Simulation summary

crystal & space group & system & method & remark & result \\
\hline
AlN & - & O-on-N substitution complexed with a Hf-on-Al substitution, charge -1, spin 1/2, about Cs symmetry, nucleus: Al with 4 N at 1.88 to 1.89 Å, 5.32 Å from the atom with the most spin, mean of 2 alike & r2SCAN on HSE06 geometries & the isotropic part lacks core polarization & isotropic hyperfine parameter a for ²⁷Al 21.7 MHz; b(²⁷Al) = (A$_∥$ − A$_{iso}$)/2 1.36 MHz \\
gas-phase reaction CH2CCHNH2 → CHCCHNH2 + H & - & - & PBE0-D3(BJ) & not checked against measurements & ΔH_298K of reaction 347.0 kJ mol⁻¹; reaction entropy ΔS at T = 298 K and p = 1 bar 122 J/(mol K) \\
Ti$_5$Si$_3$ & P6$_3$/mcm, #193 & interstitial Ar diffusion, direction of minimum diffusivity, lying in the (001) plane & RPBE + harmonic transition-state theory on rescaled r2SCAN geometries and vibrations & not checked against measurements; one saddle of the network is mostly a move of host atoms, with an assumed prefactor & log₁₀[D(100 °C)/(m² s⁻¹)] -79.1; log₁₀[D(400 °C)/(m² s⁻¹)] -46.2; log₁₀[D(800 °C)/(m² s⁻¹)] -31.0; activation energy for diffusion from the Arrhenius slope at 400 °C 5.45 eV; log10 of the diffusion pre-exponential factor D$_0$ (m²/s) at 400 °C -5.4 \\
bare monoclinic ZrO2(-111) & - & F atom (bonded to C, and to Zr of the surface; F-C 1.44 Å, F-surface Zr 2.56 Å; one of 2 alike) of intact adsorbed hexafluorobutadiene, coverage 0.75 per nm² & r2SCAN ΔSCF on r2SCAN+rVV10 geometries & its lab check passed, but had no case like this; at best metastable, as a reacted form is lower & E$_B$(F 1s) (adsorbate-free surface E$_{vac}$ = 0, calibrated to one experimental line) 691.77 eV \\
reaction SiH3CH3* → CH3* + SiH3* on Si-terminated CoSi2(111) precovered with 5.4 CH3 per nm² & - & supercell area of 1.12 nm² & optB88-vdW//rev-vdW-DF2 & the same calculation in rev-vdW-DF2 missed its lab check on clean surfaces' barriers; the surface itself rearranges; the layer rearranges into a lower form than its reference & reverse E$_a$ relative to isolated adsorbed products 2.62 eV \\
ligand exchange [WO$_3$(C$_6$H$_4$O$_2$)(H$_2$O)]²⁻ + C$_6$H$_6$O$_2$ → [WO$_2$(C$_6$H$_4$O$_2$)$_2$]²⁻ + 2 H$_2$O in water & - & ligand, in any protonation state: catecholate & PBE0-D3(BJ)/SMD//B3LYP-D4 with 12 explicit outer waters & not checked against measurements, and ωB97M-V/SMD's mean absolute error on binding constants is 2.5 log units & log_10 K (25 °C) 4.7 \\
bare Ir(111) substrate & - & ordered monolayer of the thiol C12H23F3S (R-SH → RS* + ½ H2, R = 12,12,12-trifluorododecyl), 1-molecule cell, 3.14 molecules/nm² & r2SCAN+rVV10 on rev-vdW-DF2 geometries & not checked against measurements; a thicker slab probably binds a little more strongly & energy of reaction per attached molecule starting from the unfunctionalised substrate and the gas (negative if downhill) -3.03 eV \\
adsorbate-free Mo(110) & - & band of the umbrella of CH3 bonded to O (one mode per cell) at the reacting site before the step OMe* + H* → MeOH (earlier: MeOH dissociates at a bond to H), 1.1 nm² surface cell & DFT (PBEsol) & not checked against measurements & IR intensity per cell with the field normal to the surface 5.5 km/mol \\